First-principles data

With r2SCAN+rVV10, we obtain for an O atom (in C4H10O2Si; bonded to C and Si; one of 2 alike) of the adsorbed product of the step O-H* + O-Si(OEt)3* → (O)2Si(OEt)2* + EtOH (earlier: Si(OEt)4 binds at O-H and loses OEt as EtOH) on SiO2 (amorphous, 4.1 surface OH per nm²) (surface coverage 0.69 nm⁻²) (remark: one small patch, and a learned potential made the glass; the surface is metastable, as it has a lower form; the product may have lower forms) a bond length O-C of 1.44 Å, a bond length O-Si of 1.61 Å and a height above the adsorbate-free surface's top heavy atom of 1.9 Å.

Calculations on an O atom (bonded to C, and to 2 Ru of the surface) of intact adsorbed butanal on Ru(0001), with a quarter layer of O in hcp hollows (2×2) (coverage 0.99 per nm²) with r2SCAN+rVV10 yield a bond length O-C of 1.40 Å, a shortest bond length O-Ru (to the surface) of 2.13 Å, a longest bond length O-Ru (to the surface) of 2.14 Å and a height above the adsorbate-free surface's top heavy atom of 0.6 Å.

Calculations on an O atom (in C3H7O2; bonded to C, and to Si of the surface) of reacted EtCOOH (turned into C3H7O2 (with H from the slab, on Si)) on Si0.5Ge0.5(100)-(2×1), with one H on each dimer atom (coverage 0.82 per nm²) with r2SCAN+rVV10 (remark: one random arrangement of the alloy; other products may be lower) yield a bond length O-C of 1.42 Å, a bond length O-Si (to the surface) of 1.66 Å and a height above the adsorbate-free surface's top heavy atom of 1.5 Å.

With r2SCAN+rVV10, we obtain for an O atom (bonded to C) of intact adsorbed CoCp(CO)2 on bare amorphous InGaZnO4 substrate (surface coverage 0.86 nm⁻²) (remark: one small patch, and a learned potential made the glass; a bond of the surface opens) a bond length O-C of 1.15 Å and a height above the adsorbate-free surface's top heavy atom of 0.2 Å.

Calculations on an O atom (in C6O6W; bonded to C; 4.3 Å above the adsorbate-free surface's top heavy atom; one of 4 alike) of reacted W(CO)6 (turned into C6H2NO6W (with NH2 from the slab, on Si)) on β-Si3N4(0001) surface with 6.0 NH2 and 6.0 NH groups per nm² (surface coverage 0.67 nm⁻²) with r2SCAN+rVV10 (remark: other products may be lower) yield a bond length O-C of 1.15 Å.

Calculations on an O atom (in C2H3O2; bonded to C, and to Zr of the surface) of reacted acetic acid (split into C2H3O2 (on Zr) and H (on O)) on hydroxylated m-ZrO2(-111) at a bridging OH coverage of 4.5 nm⁻² (surface coverage 0.75 nm⁻²) with r2SCAN+rVV10 (remark: other products may be lower) yield a bond length O-C of 1.28 Å, a bond length O-Zr (to the surface) of 2.18 Å and a height above the adsorbate-free surface's top heavy atom of 0.5 Å.

Calculations on an O atom (bonded to C and Ir; one of 6 alike) of gaseous tris(acetylacetonato)iridium (Ir(acac)3) (molecule in isolation) with r2SCAN+rVV10 yield a bond length O-C of 1.28 Å and a bond length O-Ir of 2.00 Å.

Calculations on an O atom (in C2F3O2; bonded to C; accepting 2 H bonds from O) of reacted CF3COOH (split into C2F3O2 (on Al) and H (on O)) on amorphous Al2O3 with 7.2 OH per nm² (coverage 0.90 per nm²) with r2SCAN+rVV10 (remark: one small patch, and a learned potential made the glass; the surface is metastable, as it has a lower form; other products may be lower) yield a bond length O-C of 1.24 Å, a shortest hydrogen-bond length from H to its acceptor (accepted from O) of 1.62 Å and a height above the adsorbate-free surface's top heavy atom of 0.9 Å.

Calculations on an O atom (bonded to C, and to Si of the surface) of intact adsorbed CF3COOH on bare, unpassivated NiSi(010) (space group No. 62, Pnma setting, b shortest) (surface coverage 0.89 nm⁻²) with r2SCAN+rVV10 (remark: the thin slab distorts; the surface is metastable, as it has a lower form; at best metastable, as a reacted form is lower) yield a bond length O-C of 1.38 Å, a bond length O-Si (to the surface) of 1.69 Å and a height above the adsorbate-free surface's top heavy atom of 1.5 Å.

Calculations on an O atom (in C5H9O2; bonded to C, and to Si of the surface; accepting an H bond from O) of reacted acetylacetone (enol) (turned into C5H9O2 (with H from the slab, on Si)) on H-capped Si(110) with H bonded 1:1 to the top-layer Si atoms (surface coverage 0.80 nm⁻²) with r2SCAN+rVV10 (remark: other products may be lower) yield a bond length O-C of 1.46 Å, a bond length O-Si (to the surface) of 1.67 Å, a hydrogen-bond length from H to its acceptor (accepted from O) of 2.02 Å and a height above the adsorbate-free surface's top heavy atom of 1.3 Å.

Calculations on an O atom (in C8H10O2Ru; bonded to C, and to Mo of the surface) of reacted tricarbonyl(2,3-dimethylbutadiene)ruthenium (split into C8H10O2Ru (on Mo) and CO (on Mo)) on adsorbate-free Mo(110) (surface coverage 0.89 nm⁻²) with r2SCAN+rVV10 (remark: other products may be lower) yield a bond length O-C of 1.30 Å, a bond length O-Mo (to the surface) of 2.11 Å and a height above the adsorbate-free surface's top heavy atom of 2.1 Å.

With r2SCAN+rVV10, we obtain for an O atom (in CO; bonded to C) of reacted Ni(CO)4 (split into C3NiO3 (on Al and Ni) and CO (on Ni)) on clean (110) surface of NiAl (surface coverage 1.08 nm⁻²) (remark: other products may be lower) a bond length O-C of 1.15 Å and a height above the adsorbate-free surface's top heavy atom of 2.9 Å.